Simulation summary

crystal & space group & system & functional & remark & result \\
\hline
gas-phase reaction Rh(hfac)(CO)$_2$ + NH$_3$ → RhH(hfac)(NH$_2$)(CO)$_2$ & - & hfac: hexafluoroacetylacetonate & ωB97X-D3(BJ) & - & q(Rh) (Hirshfeld, product) 0.43 e \\
indium phosphide (InP) & - & indium vacancy defect adjacent to a silicon-on-indium substitution, minimum-energy configuration at every charge state & r2SCAN meta-GGA & - & minimum principal component of the elastic dipole tensor, charge state -2, Fermi level at the valence band maximum (positive for expansion) -17.3 eV; elastic dipole tensor, middle principal component, q = -2, E$_F$ at VBM, positive if the defect expands the lattice -16.6 eV; largest eigenvalue of the defect force-dipole tensor at charge -2, with the Fermi level at the valence band edge (positive when the defect expands the lattice) -14.0 eV \\
boron nitride (BN) & F$\bar{4}$3m & chromium-on-boron substitution, charge -1, spin 2, about Cs symmetry, nucleus: B with 4 N at 1.50 to 1.58 Å, 2.61 Å from the atom with the most spin & DD-PBE0 on HSE06 geometries & - & ¹¹B isotropic HFCC 4.14 MHz; axial part b of the boron-11 hyperfine tensor (where A∥ = a + 2b) 1.14 MHz; ¹¹B nuclear quadrupole coupling eQV_zz/h -0.52 MHz; Voronoi atomic spin population ρ 0.027 electrons \\
diamond cubic Si & Fd-3m & Ge on Si's site next to Te on Si's site, net spin 0 μB at charge +2 and 1 μB at charge +1 & DD-r²SCAN & such values missed their lab check & reorganization energy in charge state +2, from the optimized geometry of charge state +1 0.03 eV; Huang–Rhys factor in charge state +2, starting from the geometry of charge state +1 0.89; effective harmonic phonon energy of the q = +2 potential energy curve in the +2/+1 configuration coordinate diagram 34 meV; reorganization energy in charge state +1, from the optimized geometry of charge state +2 0.03 eV; Huang–Rhys factor in charge state +1, starting from the geometry of charge state +2 0.87; effective harmonic phonon energy of the q = +1 potential energy curve in the +2/+1 configuration coordinate diagram 32 meV \\